Within WC, Ti3RuNiCu intermetallic (space group P4mm, #99) is found to have a calculated E_gap of 0.00 eV. Within r²SCAN+D3(BJ)-ATM+SOC, BaSrAlGe (barium strontium aluminum germanide) (space group Amm2, #38) is found to have an atomic volume of 33.0 Å³/atom. Cs2RbInF6 (cesium rubidium indium fluoride) (space group Fm-3m, #225) was studied in TM, where its atomic volume equals 20.9 Å³/atom. Within GGA-PBEsol, ZrNiGe2 (zirconium nickel germanide) (space group P4/nmm, #129) is found to have a N(E) within ~0.2 eV of E_F of 0.639 states/eV per atom, a Voigt–Reuss–Hill shear modulus of 78.53 GPa, a Hill Young's modulus E_H of 197.2 GPa, a C11 of 223.8 GPa, a C12 of 84.81 GPa and a C13 of 100.2 GPa. Within revTPSS, Ba2MgH6 (space group P-3m1) is found to have a calculated E_gap of 3.39 eV. Within GGA-PBEsol, ZrO2 (zirconium oxide) (space group P42/nmc, #137) (remark: doubtful) is found to have an average nearest-neighbor distance of 2.077 Å. Zn4SSe2Te (space group Amm2) was studied in Stillinger-Weber (force field), where its lowest zone-center optical phonon frequency (negative if imaginary) equals 79.04 cm⁻¹. Within GW (G0W0@HSE06), NaHgSbSe4 (space group I-4, #82) (same cell size and shape as NaHgSbS4) is found to have a calculated E_gap of 2.37 eV. Within HSE, Pb4SnSe2Te3 (space group R3m, #160) is found to have a ΔH_f of -0.48 eV/atom. Within GGA-PBEsol, Li2InAlS2Se2 (space group P1, #1) is found to have a ΔH_f of -1.04 eV/atom. Within HSE, BaSbO3 (space group R-3) (on the lattice of BaBiO3) is found to have a lowest zone-center optical phonon frequency (negative if imaginary) of -72.95 cm⁻¹. LaLuSe3 (space group Pnma) was studied in r²SCAN, where its lowest zone-center optical phonon frequency (negative if imaginary) equals 27.22 cm⁻¹. Within SOGGA, Ba4Si3O10 (space group I4/mmm, #139) is found to have a ΔH_f of -2.74 eV/atom. Within r²SCAN, Ta2V3Ni intermetallic (space group R-3m, #166) is found to have a ΔH_f of -0.16 eV/atom. Within SG4, CsYW2O8 (space group P-3m1) (remark: doubtful) is found to have a harmonic mean of the directional hole effective masses of 3.577 m_e. Hg4Se3Te (space group Cm) was studied in r²SCAN, where its atomic volume equals 31.0 Å³/atom.